Computed values

| crystal | space group | case | method | effective mass of electrons [m₀] |
|---|---|---|---|---|
| orthorhombic chlorogermane | Cmc2_1, no. 36 | at 3 GPa | rev-vdW-DF2 | 0.46 |